First-principles data

Task: estimate the B3LYP-D4/C-PCM result for the third intermediate in the aqueous cleavage of the Si-N bond of Si(CH3)(NH2)2-NHSiH3 (a cluster model of SiCN) by HF with HCl (3 further explicit waters, etchant at 1 mol/L, its parts already together, associative path; at this point: adduct).
Answer: r(Si–N_leaving) 1.965 Å, d(Si–F) of the new bond 1.655 Å and entering group–reaction centre–leaving group bond angle 87 deg

Q: What does B3LYP-D4/C-PCM give for transition state 1 of F⁻-driven Si-N bond cleavage in SiF3-N(SiH3)2 (cluster model of Si3N4) in water (no further explicit waters, etchant at 1 mol/L, associative path; at this point: Si-F forms)?
A: The r(Si–N_leaving) is 1.692 Å, the magnitude of the imaginary vibrational frequency is 63 cm-1, the d(Si–F) of the forming bond is 3.059 Å and the angle of the bond being formed to the leaving-group bond is 177 deg.

Q: What does B3LYP-D4/C-PCM give for the second intermediate formed when H3PO4 with H3O⁺ cleaves the Si–N bond of the silicon nitride cluster model Si(NH2)2F–N(SiH3)2 in water (3 further explicit waters, etchant at 1 mol/L, its parts already together, associative path; at this point: adduct)?
A: The r(Si–N_leaving) is 1.718 Å, the d(Si–O) of the new bond is 1.668 Å and the entering group–reaction centre–leaving group bond angle is 111 deg.

Q: What does B3LYP-D4/C-PCM give for the fourth transition state in the aqueous cleavage of the Si-N bond of SiF2-NH in the ring SiF2NH(SiH2NH)3 (a cluster model of silicon nitride) by HF2⁻ (3 further explicit waters, etchant at 1 mol/L, associative path; at this point: Si-N breaks and H transfer)?
A: The r(Si–N_leaving) is 2.682 Å and the magnitude of the imaginary vibrational frequency is 95 cm-1.

Task: estimate the B3LYP-D4/C-PCM result for the third intermediate in the aqueous cleavage of the Si-N bond of Si(NH2)(OH)2-NH2 (a cluster model of silicon nitride) by OH⁻ with N(CH3)4⁺ (3 further explicit waters, etchant at 1 mol/L, its parts already together, associative path; at this point: adduct).
Answer: r(Si–N_leaving) 2.061 Å

Q: What does B3LYP-D4/C-PCM give for the second intermediate in the aqueous cleavage of the Si-N bond of Si(NH2)3-NH2 (a cluster model of silicon nitride) by HF2⁻ with NH4⁺ (3 further explicit waters, etchant at 1 mol/L, its parts already together, associative path; at this point: adduct)?
A: The r(Si–N_leaving) is 1.734 Å and the entering group–reaction centre–leaving group bond angle is 92 deg.

Task: estimate the B3LYP-D4/C-PCM result for the fifth transition state in the aqueous cleavage of the Si-N bond of Si(SiH3)2(NH2)-NHSiH3 (a cluster model of silicon-rich nitride) by water (helped by H3PO4) (3 further explicit waters, etchant at 1 mol/L, associative path; at this point: Si-O breaks).
Answer: r(Si–N_leaving) 2.012 Å and magnitude of the imaginary vibrational frequency 95 cm-1

Task: estimate the B3LYP-D4/C-PCM result for the third intermediate in the aqueous cleavage of the Si-N bond of SiF2-NH in the ring SiF2NH(SiH2NH)3 (a cluster model of silicon nitride) by F⁻ (3 further explicit waters, etchant at 1 mol/L, associative path; at this point: adduct).
Answer: r(Si–N_leaving) 1.851 Å, d(Si–O) of the new bond 1.665 Å and entering group–reaction centre–leaving group bond angle 113 deg

Task: estimate the B3LYP-D4/C-PCM result for the sixth transition state in the aqueous cleavage of the Si-N bond of Si(NH2)2(OH)-NHSiH3 (a cluster model of silicon nitride) by H3PO4 (6 further explicit waters, etchant at 1 mol/L, associative path; at this point: Si-N breaks).
Answer: r(Si–N_leaving) 3.024 Å and magnitude of the imaginary vibrational frequency 48 cm-1

Task: estimate the B3LYP-D4/C-PCM result for Si(NH2)3-NH2 (silicon nitride cluster model) + OH⁻ in water at the first intermediate of Si-N cleavage (4 further explicit waters, etchant at 1 mol/L, associative path; at this point: adduct).
Answer: r(Si–N_leaving) 1.879 Å, d(Si–O) of the new bond 1.836 Å and entering group–reaction centre–leaving group bond angle 176 deg

Q: What does B3LYP-D4/C-PCM give for the fourth intermediate in the aqueous cleavage of the Si-N bond of Si(NH2)F2-NHSiH3 (a cluster model of silicon nitride) by water (helped by NH3) (3 further explicit waters, etchant at 1 mol/L, associative path; at this point: adduct)?
A: The r(Si–N_leaving) is 1.837 Å.

Task: estimate the B3LYP-D4/C-PCM result for the second intermediate in the aqueous cleavage of the Si-N bond of Si(NHSiH3)(NH2)2-NHSiH3 (a cluster model of silicon nitride) by OH⁻ with N(CH3)4⁺ (3 further explicit waters, etchant at 1 mol/L, its parts already together, associative path; at this point: adduct).
Answer: r(Si–N_leaving) 1.751 Å, d(Si–O) of the new bond 1.753 Å and entering group–reaction centre–leaving group bond angle 95 deg

Q: What does B3LYP-D4/C-PCM give for the intermediate in the aqueous cleavage of the Si-N bond of SiF3-NHSiH3 (a cluster model of silicon nitride) by HF (no further explicit waters, etchant at 1 mol/L, associative path; at this point: adduct)?
A: The r(Si–N_leaving) is 1.948 Å.

Q: What does B3LYP-D4/C-PCM give for the second transition state in the aqueous cleavage of the Si-N bond of SiF3-NHSiH3 (a cluster model of silicon nitride) by acid hydrolysis with H3O⁺ (no further explicit waters, etchant at 1 mol/L, associative path; at this point: Si-N breaks and H transfer)?
A: The r(Si–N_leaving) is 2.833 Å and the magnitude of the imaginary vibrational frequency is 279 cm-1.

Task: estimate the B3LYP-D4/C-PCM result for the third TS in the aqueous hydrolytic cleavage of the Si-N bond of SiF3-N(CH3)2 (a cluster model of SiCN) with H3PO4 as helper (3 further explicit waters, etchant at 1 mol/L, associative path; at this point: Si-O breaks and 2 H transfers).
Answer: r(Si–N_leaving) 1.877 Å and magnitude of the imaginary vibrational frequency 53 cm-1